With HISS, we obtain for fluorine incorporated in place of oxygen in an amorphous Ga-Zn-O network (Ga-to-Zn ratio of 5 to 1) (O site originally coordinated by two Ga (1.80, 1.83 Å) and one Zn (2.03 Å), Fermi level at the CBM, referenced to ½F2 and ½O2) (remark: a learned potential made the glass; not checked against measurements; one site in one model) an energy of formation for charge state +1 of 0.21 eV. With r²SCAN+rVV10, we obtain for O3/monolayer WSe2, freestanding (adsorbed as the whole molecule, 0.66 per square nanometre) (remark: the gap nearly closes, so it's sensitive to the cell and method) a net Bader charge of the adsorbate of -0.20 e and a VL shift upon adsorption of 0.18 eV. Calculations on oxygen vacancy in low-density amorphous InGaZnO4 (5.24 g/cm³) (simulation cell of 168 atoms, sample ID 6) with HSE06 (remark: a learned potential made the glass; not checked against measurements; the RPA puts such levels lower in energy; corrected for the glass's own relaxation) yield an energy of the conduction band minimum relative to the (+2/0) transition level, between each charge state's most favourable site of 0.13 eV. Calculations on gaseous MoCpCl(CO) (name: carbonylchloro(cyclopentadienyl)molybdenum) with ωB97M-V without VV10//ωB97X-D3(BJ) (remark: not checked against measurements) yield an orientationally averaged static electronic polarizability of 18.0 Å^3. With HISS + one-dimensional multiphonon theory with HSE06 coupling, we obtain for a gallium vacancy in Ga1 N1 (total magnetization (μB): 2 for q = -1, 1 for q = -2) (remark: from an extrapolated curve; such values missed their lab check badly, and real capture can be far faster) a σ_n (direct multiphonon, 300 K, q = -1) of 2.6e-23 cm². With r2SCAN, we obtain for aluminum-site cobalt in α-Al2O3 [R-3c, No. 167] (q = -1, 3 unpaired spins) an off-centre shift of cobalt relative to the lattice site of 0.11 Å. With B3LYP-D4/C-PCM, we obtain for the first transition state in the aqueous cleavage of the Si-H bond of SiH(SiH3)2-H (a cluster model of silicon) by HF2⁻ (3 further explicit waters, etchant at 1 mol/L, associative path; at this point: Si-F forms and 2 H transfers) a Si(central)–H(leaving) bond length of 1.487 Å, an imaginary frequency magnitude of 146 1/cm, a length of the forming Si–F bond of 2.099 Å and an angle of the bond being formed to the leaving-group bond of 83 degrees. Calculations on the etch step *Sr + *OH + HCl(g) → *Sr-Cl + H2O(g) (HCl turning OH into H2O, with its Cl going to Sr; once the site has reacted with 1 HCl) on bare tetragonal SrTiO3(001), SrO-ended (1.21 nm² cell) with RPBE//r²SCAN+rVV10 (remark: not checked against measurements) yield an E_ads before reaction (negative = bound) of -0.50 eV, a reaction energy from the separated reactants to the separated products of -1.11 eV, a reaction energy from the separated reactants to the adsorbed products, before desorption of -1.71 eV and an E_des of the gaseous product of 0.59 eV. Calculations on an In atom (neighbours O at 2.08, 2.10, 2.11 and 2.17 Å; H at 1.95 Å; nearest metal Zn at 2.98 Å; 1.95 Å from the defect) at an O vacancy holding two H (charge +1; as two H on metals; the missing O was bonded to 2 In and 2 Zn; nearest metals Zn at 1.9 Å, In at 2.1 Å, In at 2.3 Å, Zn at 3.0 Å and Zn at 3.4 Å) in non-crystalline In-Zn oxide of metal composition In:Zn = 1:2 with HSE06 on r²SCAN geometries (remark: a learned potential made the glass; this method's Ga and In couplings were 30 to 70% too small in two measured radicals; the isotropic part lacks core polarization; this form is never the stable one in HSE06) yield an isotropic part of the ¹¹⁵In hyperfine tensor of -36.8 MHz, a principal ¹¹⁵In hyperfine coupling constant of least magnitude of -32.2 MHz, a principal value of A(¹¹⁵In) with the second-largest magnitude of -39.0 MHz and a largest-magnitude principal value of the ¹¹⁵In hyperfine tensor of -39.1 MHz. Calculations on Mg2Hg [Pnma] (r2SCAN structure, axes b < a < c) with r²SCAN+SOC yield a Sharvin conductance per unit area through the (111) plane of 0.537 ×10¹⁵ S/m². With rev-vdW-DF2 on r²SCAN+rVV10 geometries, we obtain for one Pt atom on free-standing monolayer 1T-PtSe2 with two Se vacancies, one in each face and as close as they can be (remark: the same calculation in r2SCAN+rVV10 missed its lab check) a maximum binding energy over all sites, relative to the free atom (positive = bound) of 5.75 eV, a relative energy of the permeation transition state (reference: isolated atom) of -4.00 eV, an energy of the lowest-energy site referenced to the adatom on the pristine sheet of -2.25 eV and a transition-state energy of through-layer migration, adatom on the pristine layer as reference of -0.49 eV. With HSE06 on r²SCAN geometries, we obtain for an O atom (neighbours Ga at 1.92 Å (which has 3 O), Zn at 2.01 Å (5 O), Zn at 2.07 Å (4 O), In at 2.26 Å (6 O); 3.02 Å from the defect) at an O vacancy holding one H (charge 0; as H on metal; the missing O was bonded to 1 In, 1 Ga and 1 Zn; nearest metals Zn at 1.8 Å, Ga at 1.8 Å, In at 2.5 Å, Ga at 3.1 Å and Zn at 3.2 Å) in a-In–Ga–Zn–O with cation ratio In:Ga:Zn = 1:3:2 (remark: not checked against measurements; a learned potential made the glass; this form is never the stable one in HSE06) a ¹⁷O isotropic hyperfine coupling constant of -59.8 MHz, a smallest-magnitude ¹⁷O A-tensor principal component of -49.3 MHz, a ¹⁷O hyperfine principal value (intermediate in magnitude) of -49.6 MHz and a largest-magnitude principal component of the oxygen-17 hyperfine interaction of -80.5 MHz.